Relaxed structures from a DFT study of the gas-phase protolysis SiH3N(CH3)2 + CH3CH(CH3)OH → SiH2(N(CH3)2)(OCH(CH3)2) + H2

They can include metastable forms and fragments. Learned potentials proposed many of the starting structures.

A free molecule (5 C, 15 H, 1 N, 1 O and 1 Si atoms, singlet), relaxed in ωB97X-D3(BJ):
23
pbc="F F F"
C -0.766 -2.236 -2.054
H -1.855 -2.369 -1.972
H -0.508 -2.085 -3.114
H -0.278 -3.158 -1.701
C -0.309 -1.054 -1.21
H -0.829 -0.142 -1.571
C 1.196 -0.823 -1.29
H 1.732 -1.711 -0.921
H 1.49 0.039 -0.672
H 1.509 -0.63 -2.329
O -0.686 -1.3 0.147
Si -1.236 -0.077 1.106
H -2.422 0.544 0.455
H -1.545 -0.753 2.387
N -0.149 1.209 1.397
C 1.012 1.025 2.248
H 1.144 1.887 2.927
H 1.946 0.91 1.663
H 0.892 0.123 2.868
C -0.093 2.402 0.576
H -1.011 2.497 -0.023
H -0.003 3.308 1.203
H 0.77 2.392 -0.12
